Calculated properties

Task: estimate the LAK + Boltzmann transport with a constant relaxation time result for orthorhombic PtYGe2 (space group Immm, #71) (structure optimized with r2SCAN, axes chosen so that c > b > a) (remark: the same calculation in r2SCAN missed its lab check on Hall coefficients for a constant mean free path; so anisotropic that a polycrystal's value can lie far from the mean).
Answer: ordinary weak-field Hall coefficient at 295 K (negative if electron-like) (field along a) 12.2 ×10⁻¹⁰ m³/C, ordinary weak-field Hall coefficient at 295 K (negative if electron-like) (field along b) 3.86 ×10⁻¹⁰ m³/C, ordinary weak-field Hall coefficient at 295 K (negative if electron-like) (field along c) 7.66 ×10⁻¹⁰ m³/C and ordinary weak-field Hall coefficient at 295 K (negative if electron-like) (averaged over directions) 7.90 ×10⁻¹⁰ m³/C